First-principles data

GaN, P substituting for N next to Be substituting for Ga, charge -1, atom: Be with 3 N at 1.78 to 1.79 Å and 1 P at 2.08 Å, part of the defect
functional: PBEsol ΔSCF on r²SCAN geometries
remark: such values missed their lab check, which had only other elements
Be 1s core-level binding energy shift relative to substitutional Be on the Ga site in charge state -1: -0.52 eV